Simulation summary

When the hafnium tin platinum sulfide HfSnPt2S8 (P2/m, monoclinic) is calculated with r²SCAN+D3(BJ) (remark: doubtful: it includes the strain energy of another functional's geometry), the enthalpy of formation is -0.8 eV atom⁻¹. When Co2AgSb4 (R-3m) is calculated with GGA-PBEsol, the second-order elastic constant C33 is 147.7 GPa, the second-order elastic constant C44 is 41.91 GPa, the Poisson's ratio νH in the Hill approximation is 0.354, the speed of sound (longitudinal, polycrystalline) is 4.168 km s⁻¹, the polycrystalline transverse sound velocity is 1.983 km s⁻¹ and the Debye characteristic temperature from elastic data is 246.3 K.